First-principles data

Formula	Symmetry	Case	Method	Result
Ca2MgO3	P-3m1	substitutional Sr on the Ca site	the study of a defect in DD-RSH-CAM (with r2SCAN's lattice and size correction)	EC − ED (DD-RSH-CAM) 6.30 eV; deepest defect level from the nearest band edge (DD-RSH-CAM) 1.27 eV
MgAl2Se2S2	R-3m	substitutional Na on the Al site	the study of a defect in DD-RSH-CAM (with r2SCAN+rVV10's lattice and size correction)	EC − ED (DD-RSH-CAM) 2.75 eV; defect acceptor ionization energy EA − EV from DD-RSH-CAM 1.75 eV; deepest defect level from the nearest band edge (DD-RSH-CAM) 1.75 eV